DFT results

initially clean Mo(100) with 2.5 F atoms added per nm², recoil ejection of F from the surface, kick along the outward normal to the F atom, which has 2 F-Mo bonds to the surface and is outermost, 0.79 nm² cell at 0 K / r²SCAN molecular dynamics (remark: not checked against measurements; the fragment may still share charge with the slab where its flight was stopped) / outward kinetic energy left to the F once it has escaped (estimated after a recoil of 5.9 eV) 0.18 eV